MnPdPtNi (space group Pmmm)
functional: AM05
total magnetic moment per atom: 1.1 μ_B/atom